* HgMgS$_{2}$ (P3m1): HSE06@PBE calculated VBM–CBM gap 1.75 eV
* HfSiC$_{2}$ (R3m), -2.4% biaxial strain in the (0001) plane: DFT-PBEsol calculated VBM–CBM gap 1.09 eV